Simulation summary

Crystal & Space group & System & Method & Remark & Result \\
\hline
Al2Sc & Fd-3m & free-standing 1.19 nm diameter [110] nanowire, 33 atoms per repeat, as Al22Sc11 & r2SCAN & magnetic here, unlike the bulk, perhaps spuriously & mean bond-length relaxation (d$_{relaxed}$ − d$_{ideal}$)/d$_{ideal}$ from the ideal cut -0.8 %; largest center-to-center distance between atoms across the nanowire 11.2 Å \\
reaction Ir(acac)3* → Ir(CH$_3$C(O)CC(CH$_3$)O)(acac)2* + H* on Ir(211) precovered with 5.5 H per nm² & - & 1.82 nm² cell, acac: acetylacetonate & rev-vdW-DF2 & this method missed its lab check on clean surfaces' barriers & activation energy from the adsorbed reactant 0.98 eV; coverage-induced shift of the transition-state energy from its clean-surface value, both relative to the gas phase 1.60 eV \\